Computed values

MgCeF6 [Fm-3m]
functional: hybrid DFT (HSE06)
theoretical least direct gap: 5.26 eV

PdCaO3 [R-3]
functional: r2SCAN+rVV10
density: 5.20 g/cm³
energy above competing phases: 78 meV/atom
cohesive energy: 4.71 eV/atom

ordered Mg1.5Zn1.5N2 [I213]
functional: DD-RSH-CAM with spin-orbit coupling
theoretical band gap: 2.20 eV

InTh3N [Pm-3m]
functional: DFT (r2SCAN)
density: 10.92 g/cm³
energy above competing phases: 22 meV/atom
cohesive energy: 5.84 eV/atom
states at Fermi level: 0.87 per eV per atom

nitrosyl iodide [Pnma]
functional: HSE06+D3
net magnetic moment: 0.00 μB/atom

K2Ba4Nb2O9(O2) [P1]
functional: DFT (r2SCAN)
formation energy: -2.73 eV/atom

Ti2PdS4 [Cm]
functional: DFT (r2SCAN)
net magnetic moment: 0.00 μB/atom

SnRu3 [Pm-3n], without spin polarization
functional: DFT (r2SCAN)
density: 11.40 g/cm³
cohesive energy: 5.12 eV/atom
states at Fermi level: 1.37 per eV per atom